Formula; Space group; System; Functional; Remark; Result
hexagonal CuIrO2; P6_3/mmc; (10-11) surface; r²SCAN+U; -; vacuum work function 5.18 eV
monoclinic ordered ScGa0.5Al0.5O3; P2_1/c; -; r2SCAN; -; bulk modulus K 219 GPa
orthorhombic CsNd2CuSe3S; Cmcm; -; HSE06; 4f levels left out; calculated electronic band gap 1.78 eV
monoclinic Ag3As2O7; P2_1/c; -; r2SCAN; -; "mass density 5.57 g/cc; E_compound − E_competing phases 42 meV per atom; E_coh 3.69 eV/atom; total density of states (TDOS) at EF 0.22 per eV per atom"
orthorhombic La32O31Se8S16F; Pmm2; -; r2SCAN; -; "mass density 5.61 g/cc; E_compound − E_competing phases 15 meV per atom; E_coh 6.36 eV/atom"
triclinic Mo4Tc4Ge8Si8H; P1; no spin; r2SCAN; -; heat of formation -0.24 eV/atom
rhombohedral Tl8TiO6; R-3; (01-12) surface; r²SCAN+rVV10; -; γ_surf 0.29 J/m^2
trigonal GaTiTe3Cl; P-3m1; -; r²SCAN+D4; -; volume per atom 29.7 Å³ per atom
tetragonal ZnPdO2; P4_2/mmc; -; HSE06; -; heat of formation -1.01 eV/atom
rhombohedral CaCN2; R-3m; -; r²SCAN+rVV10; -; bulk modulus K 78 GPa
hexagonal Ta4Fe2Al; P6/mmm; -; r2SCAN; -; "largest site-resolved magnetic moment 2.31 μ_B; saturation magnetization 0.37 T; Fermi-level spin polarization magnitude 10 %; energetic preference for ferromagnetism over the lowest-lying alternative ordering 35 meV per magnetic atom"
monoclinic MnHPO3·H2O; Cc; -; r²SCAN+U+rVV10; -; net magnetic moment μ 0.00 μ_B/atom